First-principles data

amorphous oxide with a metal composition of In:Ga:Zn = 1:3:2, Ga atom (neighbours O at 1.88, 1.88, 1.95 and 2.02 Å; H at 1.71 Å; nearest metal In at 3.01 Å; 1.71 Å from the defect) at an O vacancy holding one H (charge +1; as H on metal; the missing O was bonded to 1 In and 2 Ga; nearest metals Ga at 1.8 Å, In at 2.1 Å, Ga at 2.8 Å, Ga at 3.2 Å and Ga at 3.2 Å) | HSE06 ΔSCF on r2SCAN geometries (remark: not checked against measurements; a learned potential made the glass; without the cell's charged background, about 0.2 eV higher per unit of positive charge) | Ga 2p core-level shift (CLS) from the mean Ga binding energy in the pristine film: 0.05 eV
non-crystalline InGaZnO4 formed by cooling at 270 kelvin per picosecond, Ga atom (neighbours O at 1.88, 1.88, 1.98 and 1.99 Å; H at 1.80 Å; nearest metal In at 2.99 Å; 1.8 Å from the defect) at an O vacancy holding one H (charge +1; as H on metal; the missing O was bonded to 1 In, 1 Ga and 1 Zn; nearest metals Ga at 2.0 Å, In at 2.1 Å, Zn at 2.7 Å, In at 3.1 Å and Ga at 3.4 Å) | r2SCAN ΔSCF (remark: not checked against measurements; a learned potential made the glass; without the cell's charged background, about 0.2 eV higher per unit of positive charge) | Ga 2p core-level shift (CLS) from the mean Ga binding energy in the pristine film: 0.02 eV
non-crystalline Ga2O3, Ga atom (neighbours O at 1.85, 1.89 and 1.93 Å; H at 1.69 and 1.81 Å; nearest metal Ga at 3.15 Å; 1.57 Å from the defect) at an O vacancy holding two H (charge 0; as two H on metals; the missing O was bonded to 3 Ga; nearest metals Ga at 1.6 Å, Ga at 1.8 Å, Ga at 2.7 Å, Ga at 2.8 Å and Ga at 3.4 Å) | r2SCAN ΔSCF (remark: not checked against measurements; a learned potential made the glass) | Ga 2p core-level shift (CLS) from the mean Ga binding energy in the pristine film: 0.03 eV